First-principles data

## ZrTiSn2Se2 (P4mm), at 4 GPa
r²SCAN results
D(E) averaged from about 0.2 eV below to about 0.2 eV above E$_F$: 0.355 states/eV per atom

## Sr$_2$SiPtO$_6$ (I4/m, tetragonal)
HSE06 results
calculated E$_{gap}$: 1.96 eV

## Mg4CdSnS6 (P2/m)
BLYP results
m$_e$*: 0.32 mₑ

## Pd2SeS3 (P21), -2.4% biaxial strain in the (001) plane, other dimensions held
r²SCAN+rVV10 results
mean NN distance: 2.204 Å
d$_{min}$(Se–first shell): 2.227 Å
maximum first-shell bond length around selenium: 2.416 Å

## Hg$_5$ZnSe$_3$Te$_3$ (P3m1, trigonal)
PET-MAD-S 1.6 (machine-learned potential) results
compression modulus: 43 GPa

## FeF$_4$ (iron tetrafluoride) (I-42m, tetragonal)
r²SCAN+D3(BJ) results
remark: doubtful: the cell is unstable against strain in DFT
stiffness matrix element C11: 46.48 GPa
stiffness matrix element C12: -2.06 GPa
stiffness matrix element C13: 4.22 GPa
stiffness matrix element C33: 40.57 GPa
stiffness matrix element C44: 6.72 GPa

## Pr$_2$O$_2$S (praseodymium oxysulfide) (P-3m1, trigonal), +1% isotropic strain within the (11-20) plane
SevenNet-l3i5 (machine-learned potential) results
E$_{strain}$: 2.000 meV atom⁻¹
direction-averaged in-plane stress σ$_{ip}$ (positive for tension): 1.650 GPa

## Ni$_3$Si$_4$ (C2/m, monoclinic), -1.2% isotropic strain within the (010) plane
SevenNet-l3i5 (machine-learned potential) results
atomic volume: 12.5 Å³ per atom

## Zr3Hf2TiGe2P (Ama2)
PBEsol results
formation enthalpy: -0.95 eV per atom

## TaNb$_2$Cr$_2$N$_5$ (Imm2, orthorhombic)
r²SCAN results
maximum first-shell bond length around chromium: 2.146 Å

## Ti2FeIr2PdZnGa (I212121), uniaxially strained by +2.4% along [100]
r²SCAN results
D(E) averaged from about 0.4 eV below to about 0.4 eV above E$_F$: 0.437 states/eV per atom
spin polarization ratio near the Fermi energy: 2.52 %
max. atomic spin moment m$_s$: 1.499 Bohr magnetons

## CrAl$_3$ (I4/mmm, tetragonal)
HSE06 results
net spin moment: 0.00 Bohr magnetons per atom